1. La2Te2S [Cmc21]: HSE06 calculated electronic band gap 1.9 eV